D03 Ta3W, dilute Hf solute; r2SCAN meta-GGA; dissolution energy of hafnium 0.40 eV; solution energy of Hf at the solubility limit 0.47 eV; change in supercell volume due to one Hf atom 6.0 Å^3